ZB AsGa, platinum dopant on a gallium site, charge +1, spin 1, about Cs symmetry, nucleus: Pt with 4 As at 2.42 to 2.44 Å, part of the defect and with the most spin by DD-PBE0 on HSE06 geometries (remark: transition-metal guests' couplings missed their lab check; the ground state is unsure; sensitive to the k-mesh; the orbital term is left out, and may be large) → axial ¹⁹⁵Pt hyperfine coupling b (A∥ = a + 2b) -89.3 MHz